DFT results

a-InGaO (In:Ga = 1:5), O atom (bonded to 2 In and 1 Ga; 3.49 Å from the defect) at interstitial H (charge -1; as H on metal; nearest metals Ga at 1.5 Å, Ga at 2.8 Å, Ga at 3.1 Å, Ga at 3.3 Å and In at 3.4 Å) by LAK on r2SCAN geometries (remark: such values missed their lab check; a learned potential made the glass; usually not the lowest form at this charge) → quadrupole coupling C_Q of ¹⁷O 3.06 MHz
gaseous TiCl(OMe), name: chloro(methoxo)titanium by B2GP-PLYP-D3(BJ)//ωB97X-D3(BJ) (remark: not checked against measurements; spin-contaminated) → vertical electron affinity 0.72 eV, adiabatic electron affinity 0.75 eV, anion vertical detachment energy 0.78 eV
unimolecular decomposition of isolated Mg(O₂CH)⁺ to O₂CH and Mg⁺ by ωB97M-V//ωB97X-D3(BJ) (remark: not checked against measurements) → dissociation energy at 0 K 4.36 eV
a-InGaZnO₄ with 6.9 OH/nm², reaction O-H* + O-SiH(NMe2)2* → (O)2SiH(NMe2)* + HNMe2 (later ligand exchange; following O-H* + SiH(NMe2)3 → O-SiH(NMe2)2* + HNMe2; the grafted Si is bonded to one O of the surface), 1.16 nm² cell by transition-state theory on HSE06-D3(BJ)//r2SCAN+rVV10 (remark: r2SCAN+rVV10 missed its lab check on barriers; may be largely strain; one patch of a glass that a learned potential made) → log10 of the rate constant of crossing the barrier in s⁻¹ (100 °C) -4.9, log10 of the rate constant of crossing the barrier in s⁻¹ (200 °C) -1.1, log10 of the rate constant of crossing the barrier in s⁻¹ (300 °C) 1.4, log10 of the rate constant of crossing the barrier in s⁻¹ (400 °C) 3.1
diamond cubic silicon (Fd3̄m, cubic), interstitial Au (Auᵢ), net spin 1 μB at charge 0 and 0 μB at charge -1, in a metastable form at charge 0 by HISS (remark: one charge is never the lowest (negative U); one vibration describes it poorly; from an extrapolated curve; such values missed their lab check) → Huang Rhys factor (charge -1, from the geometry of charge 0) 62
one N atom replacing one O atom in amorphous In-Ga-Zn oxide (In:Ga:Zn atomic ratio 5:1:3), at an O site originally bonded to Ga at 1.85 Å, Zn at 1.94 Å, Zn at 1.95 Å by DD-PBE0 (remark: a learned potential made the glass; not checked against measurements, and a related check on crystals missed; one site in one model) → reaction energy of filling the O vacancy (negative if favourable) (from ½N2, charge 0 when empty and -1 when filled, Fermi level at the conduction band minimum) -0.69 eV, reaction energy of filling the O vacancy (negative if favourable) (from ½N2, charge +2 when empty and -1 when filled, Fermi level at the conduction band minimum) -1.08 eV
Al(EtCp) adsorbed on Al-terminated RuAl(100) by detailed balance with unit sticking on optB88-vdW//rev-vdW-DF2 (remark: the same calculation in rev-vdW-DF2 missed its lab check on binding energies) → log10 of the desorption rate constant in s⁻¹ (200 °C) 7.6, log10 of the desorption rate constant in s⁻¹ (300 °C) 9.3, log10 of the desorption rate constant in s⁻¹ (400 °C) 10.5
diamond-cubic Ge (Fd-3m), Li migration by the interstitial mechanism, path: the lowest for long-range travel, charge +1 by hybrid DFT (HSE06) (remark: the same calculation in r2SCAN missed its lab check) → lowest principal value of the saddle's elastic dipole less the ground state's orientation average (positive if it expands the crystal) -0.3 eV, middle principal value of the saddle's elastic dipole less the ground state's orientation average (positive if it expands the crystal) 2.1 eV, highest principal value of the saddle's elastic dipole less the ground state's orientation average (positive if it expands the crystal) 2.1 eV
wurtzite gallium nitride (P6₃mc, hexagonal), H–vacancy complex (Hᵢ–V_Ga), net spin 2 μB at charge 0 and 1 μB at charge -1 by hybrid DFT (HSE06) (remark: the spin is unsure; such values missed their lab check) → emission width at 0 K (hole capture at charge -1) 0.32 eV
freestanding (101)-oriented ZrO₂ thin film 8 cation layers thick, cut from the ferroelectric orthorhombic Pca2_1 phase, polar axis c, 1×2 cell, with 1 × (OH⁻ added on the positive face and H⁺ added on the negative face) per 74 Å² cell by one-shot HSE06 on r2SCAN+rVV10 orbitals and geometries (remark: not checked against measurements; includes the effect of the field from its faces' net charge) → excess energy per surface area (mean of both faces, relative to the crystal and free H2O at 0 K) 1.406 J/m², energy relative to the bulk monoclinic (P21/c) phase and free H2O at 0 K 469.3 meV per cation, energy change from the bare film (per pair of charges put on the faces, taking up H2O, negative if favorable) -3.460 eV
gas-phase dissociative electron attachment e⁻ + YCl2(OEt) → YCl2⁻ + OEt by ωB97M-V//ωB97X-D3(BJ) (remark: not checked against measurements; a structure keeps a stray imaginary mode) → thermochemical threshold energy at 0 K 3.45 eV
Cu₂O(100) with 5.6 bridging OH per 100 Å² (model for the native oxide on copper), reaction [C2H5O]* + Ru(tmm)(CO)3 → [C2H5O]Ru(tmm)(CO)2* + CO (Ru(tmm)(CO)3 = tricarbonyl(trimethylenemethane)ruthenium) at a full inhibitor layer of ethanol (bound by EtOH + OH* → C2H5O* + H2O; 5.6 per nm²), 1.43 nm² cell by rev-vdW-DF2//r2SCAN+rVV10 (remark: not checked against measurements; from a constrained structure, not a true saddle) → transition-state energy (relative to the separated reactants) 3.85 eV, activation barrier (from the adsorbed state) 4.19 eV